- TiSiC2 (#115), +2.4% strain applied along the [100] axis: r2SCAN elastic strain energy 6.162 meV/atom, uniaxial stress (tension positive) 6.931 GPa
- Sc2PbSnO6 (R3), +3% biaxial strain in the (0001) plane, other dimensions held: r2SCAN elastic strain energy 27.27 meV/atom, mean in-plane normal stress in the tension-positive convention 10.48 GPa
- CuAu-ordered CuInS2 (#115), (110)-plane biaxial strain: +3%, cell clamped out of plane: r2SCAN elastic strain energy 17.41 meV/atom, mean in-plane normal stress in the tension-positive convention 4.097 GPa
- Y6WO12 (R-3), +3% biaxial strain in the (11-20) plane, other dimensions held: PBEsol elastic strain energy 24.02 meV/atom, mean in-plane normal stress in the tension-positive convention 8.924 GPa
- hexagonal Ga2S3, +2% (11-20) biaxial strain: PBEsol elastic strain energy 4.546 meV/atom, mean in-plane normal stress in the tension-positive convention 1.651 GPa
- rhombohedral KNbO3 (R3m), -0.75% uniaxial strain along [1-100]: r2SCAN elastic strain energy 0.277 meV/atom, uniaxial stress (tension positive) -0.702 GPa
- BaMgAsBr (#129), -2% (110) biaxial strain: PET-OMAD-S (machine-learned potential) elastic strain energy 4.963 meV/atom, mean in-plane normal stress in the tension-positive convention -1.456 GPa
- RbCaSbI6 (#149), +0.75% (0001) biaxial strain: r2SCAN+D4 elastic strain energy 0.342 meV/atom, mean in-plane normal stress in the tension-positive convention 0.162 GPa
- LiCuSc2Se4 (#121), [100], [001] shear strain component = +5.4%: r2SCAN+D3(BJ)-ATM elastic strain energy 3.263 meV/atom, shearing stress 0.789 GPa
- InMoO4F (C2/m), -3% uniaxial strain along [001]: PBEsol elastic strain energy 0.545 meV/atom, uniaxial stress (tension positive) -0.297 GPa
- zinc-blende BeTe, +2.4% (110) biaxial strain: WC elastic strain energy 10.21 meV/atom, mean in-plane normal stress in the tension-positive convention 3.047 GPa
- B19 TiAu (#51), (100)-plane biaxial strain: -3%, cell clamped out of plane: LDA (remark: doubtful) elastic strain energy 41.09 meV/atom, mean in-plane normal stress in the tension-positive convention -14.47 GPa
- ordered K0.5Na0.5BaBr3 (#146), -0.75% (0001) biaxial strain: r2SCAN elastic strain energy 0.297 meV/atom, mean in-plane normal stress in the tension-positive convention -0.160 GPa
- wurtzite ZnS, [0001], [11-20] shear strain component = +1.5%: PBEsol elastic strain energy 0.376 meV/atom, shearing stress 0.425 GPa
- orthorhombic HgO, [100], [001] shear strain component = +1.12%: r2SCAN+D3(BJ) elastic strain energy 0.072 meV/atom, shearing stress 0.130 GPa
- Ruddlesden-Popper Ba2ZrO4, [110], [001] shear strain component = +2.25%: PBEsol elastic strain energy 1.168 meV/atom, shearing stress 1.002 GPa